With DFT-PBEsol, we obtain for orthorhombic germanium carbide (GeC) (space group Imm2, no. 44) an atomic volume of 12.1 Å³/atom. Calculations on tetragonal AuK$_{5}$O$_{2}$Se (space group P4/mmm, no. 123) with BLYP yield a lowest zone-center optical phonon frequency (negative if imaginary) of 53.53 1/cm. With DFT-PBEsol, we obtain for monoclinic HgPb$_{5}$Te$_{6}$ (space group C2/m, no. 12) a Voigt–Reuss–Hill shear modulus of 15.67 GPa, an isotropic Young's modulus in the Voigt–Reuss–Hill (VRH) scheme of 42.12 GPa, a Poisson's ratio ν$_{H}$ in the Hill approximation of 0.344, a longitudinal sound velocity v$_{l}$ (polycrystalline) of 2.778 km/s, a polycrystalline shear wave velocity of 1.354 km/s and a θ$_{D}$ from elastic constants of 142.0 K. With r2SCAN+D3(BJ), we obtain for tetragonal Cu$_{4}$Zn$_{5}$ (space group I4/mmm, no. 139) (at 12 gigapascals) an atomic volume of 11.5 Å³/atom. With DFT-HSE06, we obtain for orthorhombic AgGaZr$_{2}$ (space group Pmm2, no. 25) (remark: doubtful: it includes the strain energy of another functional's geometry) an enthalpy of formation of -0.28 eV/atom. With DFT-PBEsol, we obtain for tetragonal Si$_{2}$Sn (space group I$\bar{4}$m2, no. 119) an atomic volume of 24.4 Å³/atom. With PET-OMat-S (machine-learned potential), we obtain for tetragonal CaSbY (space group P4/nmm, no. 129) a lowest zone-center optical phonon frequency (negative if imaginary) of 75.01 1/cm. Calculations on monoclinic In$_{2}$S$_{3}$SeZn (space group Cm, no. 8) with SevenNet-0 (machine-learned potential) yield a lowest zone-center optical phonon frequency (negative if imaginary) of 65.44 1/cm. With DFT-PBEsol, we obtain for rhombohedral Be$_{2}$S$_{4}$TeZn$_{3}$ (space group R3m, no. 160) an incompressibility of 77 GPa. Calculations on tetragonal AgGa$_{2}$NaTe$_{4}$ (space group I$\bar{4}$, no. 82) with DFT-PBEsol (remark: without LO-TO splitting) yield a top zone-centre optical mode of 204 1/cm. Calculations on HfTi3CN2 (space group Imm2) with DFT-PBEsol yield an enthalpy of formation of -1.38 eV/atom. With DFT-HSE06, we obtain for Y2Te3 (space group Fddd) a calculated band-gap energy of 1.26 eV. With DFT (LDA), we obtain for trigonal ordered Hg$_{0.5}$Mg$_{0.5}$S (space group P3m1, no. 156) a stiffness matrix element C13 of 47.00 GPa, a stiffness matrix element C33 of 94.66 GPa, a stiffness matrix element C44 of 13.85 GPa, a Poisson's ratio ν$_{H}$ in the Hill approximation of 0.381, a longitudinal sound velocity v$_{l}$ (polycrystalline) of 4.063 km/s and a polycrystalline shear wave velocity of 1.779 km/s. Calculations on tetragonal BGaP$_{2}$ (space group P$\bar{4}$m2, no. 115) (+1% uniaxial deformation along [001]) with PET-OMAD-S (machine-learned potential) yield an isotropic average of the lattice thermal conductivity tensor at 300 K of 79.28 W/(m·K), a κ$_{lat}$ ⊥ c at 300 K of 90.23 W/(m·K), a κ$_{ph}$ ∥ c at 300 K of 57.38 W/(m·K) and an average lattice thermal conductivity of the isotopically pure crystal at 300 K of 86.91 W/(m·K). With DFT-r2SCAN, we obtain for monoclinic ordered CaZn$_{1.5}$Cd$_{0.5}$GaAl (space group C2, no. 5) a D(E) averaged from about 0.4 eV below to about 0.4 eV above E$_{F}$ of 0.316 states/eV per atom, a highest Γ-point phonon frequency of the simulation cell of 280.8 1/cm and an energy of mixing ΔE$_{mix}$ (reference states: CaZn$_{2}$GaAl and CaCd$_{2}$GaAl, both in space group Imm2) of 12.69 meV per atom. With DFT-PBEsol, we obtain for Cd2Sn2As2PSb (space group C2) a polycrystalline shear wave velocity of 2.045 km/s and a θ$_{D}$ from elastic constants of 222.6 K.